Simulation summary

a mean-field microkinetic model on rev-vdW-DF2 (worse than guessing on published processes) predicts that thermal ALD of Ir on Ir(111) from IrH(PF3)4, then O3 (doses: 10 Pa for 2 s then 100 Pa for 10 s, with 5 s purges) (remark: this model missed its lab check; saturation is unsure, as dense layers rebuild the surface; etching; that may be false, as this functional puts deposition too far uphill; not yet steady; etching may be this functional's error) has a net Ir growth per cycle (400 °C) of -0.31 atoms/nm².